SiF4 adsorbate on the silicon-terminated (112) face of tetragonal-phase MoSi2 was studied in rev-vdW-DF2, where its F-Si bond length of the adsorbed species equals 1.57 angstrom.

Within rev-vdW-DF2, adsorbed SiF3I on Ni/Si-terminated NiSi(111) is found to have a F-Si bond length of the adsorbed species of 1.58 angstrom and a Si-I bond length of the adsorbed species of 2.42 angstrom.

adsorbed SiClF3 on Si-terminated Mo5Si3(110) was studied in rev-vdW-DF2, where its F-Si bond length of the adsorbed species equals 1.58 angstrom and its Si-Cl bond length of the adsorbed species equals 2.01 angstrom.

SiClF3 on CsCl-type RuSi(110) terminated by both Ru and Si was studied in rev-vdW-DF2, where its F-Si bond length of the adsorbed species equals 1.58 angstrom and its Si-Cl bond length of the adsorbed species equals 2.02 angstrom.